a collision-limit estimate on r2SCAN-D4//PBE0-D3(BJ) run on gas-phase reaction MgCp2(NHMe2) → MgCp2 + HNMe2 (remark: not checked against measurements; at the collision or kT/h limit) finished: common logarithm of an upper bound on the high-pressure-limit rate constant in s⁻¹ at 300 °C = 13.1
HSE06-D3(BJ)//r2SCAN+rVV10 run on AlF3/α-AlF3(01-12) with one AlF3 unit added, reaction Al* + 3 F* + 3 HI(g) → AlI3(g) + 3 HF(g) at the added Al atom (originally bonded to 5 F), 1.92 nm² cell (remark: r2SCAN+rVV10 missed its lab check on which materials etch) finished: overall reaction energy per atom removed = 3.75 eV
HSE06 on r2SCAN geometries run on amorphous 10:1:1 indium-gallium-zinc oxide, O atom (bonded to 3 In; 3.08 Å from the defect) at an O vacancy holding two H (charge +2; as one H on metal and a hydroxyl; the missing O was bonded to 3 In and 1 Zn; nearest metals In at 1.9 Å, In at 2.3 Å, Zn at 2.6 Å, In at 2.8 Å and In at 3.4 Å) (remark: such values missed their lab check; a learned potential made the glass) finished: C_Q(¹⁷O) = 5.03 MHz
transition-state theory on r2SCAN+rVV10 run on clean Ru(0001), Mo(C6H6)2 adsorbed, 1.01 nm² cell (remark: a structure isn't fully relaxed; crowded by its periodic images; the adsorbed molecule has a nearly broken bond) finished: Arrhenius E_a for molecular desorption at 250 °C = 4.48 eV, log10 of the attempt frequency for molecular desorption in s⁻¹ at 250 °C = 17.3, log10 of the rate constant for non-dissociative desorption in s⁻¹ at 150 °C = -36.0, log10 of the rate constant for non-dissociative desorption in s⁻¹ at 250 °C = -25.8, log10 of the rate constant for non-dissociative desorption in s⁻¹ at 350 °C = -18.9, log10 of the rate constant for non-dissociative desorption in s⁻¹ at 450 °C = -13.9
r2SCAN+rVV10 run on 180° polarization domain wall on (10-10) in wurtzite-structure Al0.926Ca0.037Si0.037N, the zigzag inversion boundary IDB*, one random arrangement of 216 sites finished: unit-cell edge a of a single domain = 3.123 Å, unit-cell parameter c in the single-domain state = 4.990 Å
r2SCAN-D4//ωB97X-D3(BJ) run on the gas-phase insertion RhCl3 + SiCl2 → Rh(SiCl3)Cl2 (remark: the same calculation in ωB97M-V missed its lab check on transition metals' reaction enthalpies; a ground state's spin is unsure) finished: ΔH_rxn at 298 K = -322.0 kJ/mol
rev-vdW-DF2 run on atomic F adsorbed on Si-terminated MnP-type RhSi(011) (axes b < a < c) (remark: this method missed its lab check) finished: adsorbate binding energy (negative = attractive) = -5.49 eV, formation energy referenced to gas-phase HF and H2 = -1.60 eV
a collision-limit estimate on ωB97M-V//PBE0-D3(BJ) run on gas-phase reaction Hf(NMe2)3(OMe) → Hf(NMe2)3 + OMe (remark: not checked against measurements) finished: common logarithm of an upper bound on the high-pressure-limit rate constant in s⁻¹ at 200 °C = -37.2, common logarithm of an upper bound on the high-pressure-limit rate constant in s⁻¹ at 300 °C = -27.4, common logarithm of an upper bound on the high-pressure-limit rate constant in s⁻¹ at 400 °C = -20.6
r2SCAN with HSE06 band edges run on cubic yttria (No. 206), Pt_Y, on the 24d site with 6 O neighbours at a mean 2.28 Å (remark: spin-orbit coupling matters here, and is left out; less sure for a partly filled d or f shell; the host's gap may be too narrow) finished: (+2/+1) level relative to the valence band maximum = 1.20 eV, (+2/+1) level's depth below the conduction band minimum = 4.45 eV, (-1/-3) level relative to the valence band maximum = 3.84 eV, (-1/-3) level's depth below the conduction band minimum = 1.81 eV
PBE0-D3(BJ)//ωB97X-D3(BJ) run on the gas-phase dissociative ionization e⁻ + SiF2Br2 → SiFBr2 + F⁺ + 2 e⁻ (remark: not checked against measurements) finished: thermochemical threshold at 0 K = 23.77 eV
r2SCAN run on amorphous InGaZnO4, Ga atom (neighbours O at 1.83, 1.87, 1.88 and 1.92 Å; nearest metal Zn at 2.89 Å; 2.22 Å from the defect) at an O vacancy (charge +2; the missing O was bonded to 2 In and 2 Ga; nearest metals Ga at 2.2 Å, In at 2.3 Å, Ga at 2.3 Å, In at 2.7 Å and Zn at 3.0 Å) (remark: such values missed their lab check; a learned potential made the glass; includes a lasting rearrangement of the glass) finished: ⁷¹Ga NMR quadrupolar coupling parameter C_Q = 56.6 MHz, asymmetry η_Q of the quadrupole coupling tensor = 0.13
transition-state theory on r2SCAN+rVV10 run on one CO molecule on free-standing monolayer h-BN with a ten-atom hole (two fused rings) whose 8 rim atoms each carry one H, the relaxed defect's two sides differ, and one is called the upper (remark: not checked against measurements; rough, by a factor of ten or more; no tunnelling) finished: log₁₀ of the per-pore translocation rate in s⁻¹ from gas at 25 °C and 1 bar = 2.5, base-10 logarithm of the per-pore translocation prefactor in s⁻¹ from the gas phase at 1 bar and 25 °C = 5.4, log₁₀ of the per-pore translocation rate in s⁻¹ from gas at 400 °C and 1 bar = 4.6, base-10 logarithm of the per-pore translocation prefactor in s⁻¹ from the gas phase at 1 bar and 400 °C = 5.9
r2SCAN run on amorphous 1:3:2 indium-gallium-zinc oxide, In atom (bonded to 6 O; 3.51 Å from the defect) at an O vacancy (charge 0; the missing O was bonded to 1 In and 2 Ga; nearest metals Ga at 1.5 Å, Ga at 1.6 Å, In at 2.7 Å, Zn at 3.3 Å and In at 3.5 Å) (remark: such values missed their lab check, which had only other elements; a learned potential made the glass) finished: ¹¹⁵In quadrupolar coupling constant C_Q = 94 MHz, asymmetry η_Q of the quadrupole coupling tensor = 0.49
CCSD(T)//ωB97X-D3(BJ) run on gaseous OsI2, name: osmium diiodide (remark: not checked against measurements; probably a little low, as the bonds to iodine come out too short) finished: vertical electron affinity (VEA) = 2.80 eV, E(neutral) − E(anion) at the anion's equilibrium geometry = 2.87 eV
r2SCAN run on layered hexagonal GaN (layers constrained to be planar) doped with 12.5% Be on the cation sublattice and charge-compensated by 4.17% vacancies on the N sublattice, stress-free, one quasi-random Ga42Be6N46 cell (remark: not checked against measurements) finished: E − E_wz = 452.5 meV per formula unit
HSE06 on r2SCAN geometries run on amorphous In-Ga mixed oxide with a molar In-to-Ga ratio of 3:1, O atom (bonded to 3 In and 1 Ga at 1.89 to 2.45 Å), defect-free, quenched sample 4 (remark: such values missed their lab check; a learned potential made the glass) finished: C_Q(¹⁷O) = 3.88 MHz
PBEsol + Boltzmann transport with a constant mean free path run on LuNiBC (P4/nmm), r2SCAN structure (remark: the same calculation in r2SCAN missed its lab check; a component's sign depends on the scattering that is assumed) finished: ordinary R_H at 295 K (H ∥ a, low-field limit, negative if electron-like) = -6.01 ×10⁻¹⁰ m³/C, 295 K low-field ordinary Hall coefficient (B along c, electrons negative, holes positive) = 2.04 ×10⁻¹⁰ m³/C, direction-averaged initial slope dρ_H/dB of the ordinary Hall resistivity at 295 K (negative if electron-like) = -3.33 ×10⁻¹⁰ m³/C
harmonic transition-state theory on optB88-vdW//rev-vdW-DF2 run on SiOH* -> OH* + Si* on Mo3Si(110) with Si termination (remark: the same calculation in rev-vdW-DF2 missed its lab check on barriers) finished: 200 °C forward rate constant, log10(k/s⁻¹) = 7.4, 300 °C forward rate constant, log10(k/s⁻¹) = 8.3, 400 °C forward rate constant, log10(k/s⁻¹) = 8.9, base-10 logarithm of the per-site reverse rate constant in s⁻¹ at 300 °C and unit coverages = 8.2
PBE0-D3(BJ) run on the gas-phase reaction TiI4 + HF → TiFI3 + HI (remark: not checked against measurements; the barrier from the reactants' complex may be much higher) finished: one-step activation enthalpy at 298 K relative to the separated reactants = 30.9 kJ/mol, entropy change from separated reactants to the transition state of one step (298 K, 1 bar) = -124 J/(mol K)
DLPNO-CCSD(T)/CBS//B3LYP-D4 plus ωB97M-V/SMD solvation run on Si–F bond cleavage in Si(OH)2F-F by H2O in aqueous solution, 3 further explicit waters, in pure water, associative path (remark: this method missed its lab check) finished: Gibbs free energy change from the separated reactants to the product complex at 25 °C = 25.9 kJ/mol
transition-state theory on r2SCAN+rVV10 run on bare W(110), (cyclopentadienyl)trimethoxohafnium adsorbed on a full inhibitor layer of bis(dimethylamino)dimethylsilane (bound by SiMe2(NMe2)2 → SiC4H12N* + C2H6N*; 1.3 per nm²), less one molecule per cell,, 1.48 nm² cell (remark: not checked against measurements; with estimated vibrations) finished: Arrhenius E_a for molecular desorption at 250 °C = 2.99 eV, log10 of the attempt frequency for molecular desorption in s⁻¹ at 250 °C = 24.4, log10 of the rate constant for non-dissociative desorption in s⁻¹ at 150 °C = -11.3, log10 of the rate constant for non-dissociative desorption in s⁻¹ at 250 °C = -4.5, log10 of the rate constant for non-dissociative desorption in s⁻¹ at 350 °C = 0.1
PBE0-D3(BJ)//ωB97X-D3(BJ) run on gas-phase ion-pair formation e⁻ + GaH3(NMe3) → GaH2(NMe3)⁺ + H⁻ + e⁻ (remark: not checked against measurements) finished: thermochemical threshold at 0 K = 8.17 eV
optB88-vdW//rev-vdW-DF2 run on reaction Ru(chd)(CO)3* → Ru(chd)(CO)2* + CO* on Al-terminated RuAl(100), chd: 1,3-cyclohexadiene (remark: the same calculation in rev-vdW-DF2 missed its lab check; DFT didn't follow the whole path) finished: transition-state energy referenced to the vapour-phase reactant = -1.06 eV
ωB97M-V//ωB97X-D3(BJ) run on loss of Br⁻ from SiBr3I on gas-phase electron attachment to leave neutral SiBr2I (remark: not checked against measurements) finished: thermochemical threshold at 0 K = 0.46 eV
HSE06 run on substitutional Ti on an In site with added H near the amorphous HfO2/amorphous In2O3 interface, 3.0 Å into the amorphous In2O3 from interface 1 (remark: one site in one model; not checked against measurements) finished: E_b(H) at constant q = +2 (vs. free H atom, E_b > 0 means bound) = 4.79 eV, E_bind of H (isolated-atom reference, positive = stable against loss of the atom), E_F at the amorphous In2O3 VBM = 5.45 eV, energy required to remove the H atom to a free atom, with the Fermi level at midgap of amorphous In2O3 = 4.43 eV, hydrogen binding energy (positive when bound, relative to the free atom) for E_F at the bottom of the conduction band of amorphous In2O3 = 3.67 eV
rev-vdW-DF2//r2SCAN+rVV10 run on S-covered Mo(110) at a coverage of 14.3 S atoms/nm², starting from the clean surface, reaction 1/2 S2(g) → S(surface), 0.84 nm² cell (remark: r2SCAN+rVV10 missed its lab check; a rebuilt layer, which a real surface needn't reach) finished: average reaction energy from zero to this coverage = -2.59 eV, mean ΔE_rxn from 10.7 nm⁻² up to this coverage = -1.05 eV
CCSD(T)//PBE0-D3(BJ) run on gas-phase reaction OCHNCO → NHCO + CO (remark: the same calculation in ωB97M-V missed its lab check on main-group barriers) finished: activation enthalpy at 298 K (one step) = 227.1 kJ/mol
HSE06 on r2SCAN geometries run on amorphous 2:1:2 indium-gallium-zinc oxide, O atom (bonded to 3 In and 1 Zn; 2.89 Å from the defect) at an O vacancy holding one H (charge -1; as H on metal; the missing O was bonded to 2 In and 2 Zn; nearest metals In at 2.2 Å, In at 2.2 Å, Zn at 2.5 Å, Zn at 2.9 Å and Zn at 3.0 Å) (remark: such values missed their lab check; a learned potential made the glass; it may ionize in a larger cell; metals trap two of the electrons, and in HSE06 such forms are almost never as stable as charge +1; includes a lasting rearrangement of the glass) finished: C_Q(¹⁷O) = -3.28 MHz
HSE06 run on zinc-blende ZnS (F-43m), P migration by the interstitial mechanism, path: the lowest for long-range travel, charge -1 (remark: a rival form or path lies close; not checked against measurements) finished: migration volume (positive if pressure raises the barrier) = 0.6 Å³, rate of change of the diffusion barrier with equibiaxial tensile strain in the (001) plane, lowest value over orientations = -39 meV/%, strain derivative of the migration barrier for biaxial strain in the (001) plane (tensile positive), maximum over orientations = 57 meV/%, minimum strain derivative of the migration barrier over orientations, uniaxial stress along [110] (tensile strain positive) = -34 meV/%, max. dE_m/dε over orientations (uniaxial stress ∥ [110], tensile ε > 0) = 63 meV/%
HSE06 run on missing oxygen atom near the interface of o-Hf0.5Zr0.5O2(100) on a-SiO2, 3.3 Å into the amorphous SiO2 from interface 2, at a site bonded to 2 Si (remark: one site in one model; a metastable level; this method missed its lab check) finished: (+2/+1) charge transition level above the VBM of orthorhombic Hf0.5Zr0.5O2 = 2.19 eV, transition level below conduction band of orthorhombic Hf0.5Zr0.5O2 (+2/+1) = 3.38 eV, ε(+2/+1) − E_VBM, a-SiO2 = 2.72 eV, energy from the +2/+1 transition level up to the amorphous SiO2 CBM = 4.75 eV, (+1/0) charge transition level above the VBM of orthorhombic Hf0.5Zr0.5O2 = 0.80 eV, transition level below conduction band of orthorhombic Hf0.5Zr0.5O2 (+1/0) = 4.77 eV
r2SCAN run on dangling bond of C3≡Si• type near the SiO2/4H-SiC(11-20) interface, 0.8 Å into the 4H-SiC from interface 2, total charge +1, reaction: Si-H + H on an anion → bare Si + H2 (remark: one path at one site in one model; the H2 is bound to the site; the same calculation in HSE06 missed its lab check) finished: energy of the initial state relative to the neutral dangling bond alone, H2 in the gas and a hole at the valence edge of 4H-SiC = -1.78 eV, energy of the transition state relative to the neutral dangling bond alone, H2 in the gas and a hole at the valence edge of 4H-SiC = -0.83 eV, energy of the final state relative to the neutral dangling bond alone, H2 in the gas and a hole at the valence edge of 4H-SiC = -0.97 eV
r2SCAN+rVV10 run on Pca21-phase Hf0.5Zr0.5O2 with W on 6.25% and vacancies on 3.12% of the cation sites, the vacancies compensating the dopant charge, stress-free, one quasi-random Zr15Hf14W2O64 cell finished: effective CN of O = 3.2, mean bond distance of O to its bonded neighbours = 2.112 Å